Computed values

At the SevenNet-l3i5 (machine-learned potential) level, neutral antisite Li on the Sn sublattice (LiSn) in lithium hexafluorostannate (P4$_2$/mnm, tetragonal) (vs. pure elements, 36 atoms/cell) (remark: doubtful) shows an energy of formation of 8.45 eV.
According to rev-vdW-DF2, Ga$_2$TeS$_4$ (C2/m, monoclinic) has a directional harmonic mean hole mass ⟨1/m$_h$*⟩⁻¹ of 0.569 m_e, a Hill shear modulus of 15.99 GPa, an E$_{Hill}$ of 38.70 GPa, a maximum phonon frequency at Γ (simulation cell) of 385.8 cm-1 and a polycrystalline Poisson's ratio ν (Hill average) of 0.210.
At the HSE06 level, LiNbO3-type zinc metastannate shows a V/N of 11.3 Å3/atom.
At the HSE06 level, KTlSe$_3$ (Cmc2$_1$, orthorhombic) shows a V/N of 31.2 Å3/atom.
At the SevenNet-l3i5 (machine-learned potential) level, SrAuZnSi$_2$ (I$\bar{4}$m2, tetragonal) shows a lowest ω$_{opt}$(Γ) (< 0 if imaginary) of 38.92 cm-1.
At the WC level, the (100) surface of LaYBC2 (I4mm) (7.5 Å film) (remark: doubtful: it includes the strain energy of another functional's geometry) shows a γ$_{surf}$ of 1.65 J/m^2.
According to rVV10, As substituting for Ge (next to 4 Sn) in Si5Ge2Sn3 (Imm2) (1 in 6) has a calculated HOMO-LUMO gap of 0.000 eV.
According to PBEsol, the (010) surface of La3Bi7 (Cmmm) (13.1 Å film) has a DOS near E$_F$ (about ±0.2 eV) of 0.527 states/eV per atom.